PbCd3S3Se [R3m, #160] by PBEsol => calculated minimum direct energy gap 0.945 eV